formula & symmetry & method & result \\
\hline
FeCr$_{2}$SeS$_{3}$ & Cm, No. 8 & DFT (r2SCAN) & saturation magnetization 0.19 T \\
Mg2RhIrO8 & Cmmm & DFT (r2SCAN) & saturation magnetization 0.18 T; DOS spin polarization at E$_{F}$ 66 % \\
Eu$_{3}$Pt$_{2}$ & R-3, No. 148 & DFT (r2SCAN) & saturation magnetization 1.85 T; DOS spin polarization at E$_{F}$ 44 % \\
Co$_{24}$Ni$_{5}$ & I-43m, No. 217 & DFT (r2SCAN) & saturation magnetization 1.74 T; DOS spin polarization at E$_{F}$ -76 % \\